formula; space group; functional; result
HfGe4SiN8; C2/m; GGA-PBE; avg. NN distance at the Hf site (6 neighbors) 2.122 Å
MnRh2Ti; Fm-3m; vdW-DF-C09; average volume per atom 14 Å³ per atom